Simulation summary

cubic MgTi3C (No. 221), Sn incorporated on the Mg sublattice (Sn(Mg)), 1-in-8 replacement by SG4 (remark: doubtful: it includes the strain energy of another functional's geometry) → substitutional energy -2.2 eV
Y3Zr3TaN8 (R-3m), Nb substituting for Zr, 1 in 12 by DFT-HSE06 → electronic density of states near the Fermi level (within about 0.4 eV) 0.140 states/eV per atom
PdNi3 (R-3m), (11-20) surface, 3.9 Å film by DFT-PBEsol → average distance from each atom to its closest neighbor 2.366 Å, film thickness (nucleus to nucleus) 2.755 Å, shortest nearest-neighbor distance 2.216 Å
monoclinic SrPdIn4 (No. 11), Ag incorporated on the Pd sublattice (Ag(Pd)), 1-in-4 replacement by SevenNet-l3i5 (machine-learned potential) → substitutional energy 1.1 eV
triclinic Au2Cu13 (No. 2), (010)-oriented surface, t_film = 10.8 Å by EAM (force field) → surface energy σ 1.8 J/m^2
trigonal IrAg2CuAl4 (No. 156), (11-20)-oriented surface, t_film = 8.4 Å by DFT-r2SCAN → average distance from each atom to its closest neighbor 2.526 Å, film thickness (nucleus to nucleus) 7.139 Å, shortest nearest-neighbor distance 2.386 Å
cubic LiZrNiIn (No. 216), neutral Ni antisite on the In site (Ni(In)), 32-atom host supercell by DD-r2SCANH → computed max. energy gap near EF 0.238 eV, computed highest occupied to lowest unoccupied eigenvalue gap 0.171 eV, total magnetic moment per cell 3 μ_B, largest local magnetic moment (spin contribution) 1.231 μ_B
cubic VRh3 (No. 221), Mo incorporated on the Rh sublattice (Mo(Rh)), 1-in-24 replacement by OFR2 (remark: doubtful: it includes the strain energy of another functional's geometry) → substitutional energy 0.7 eV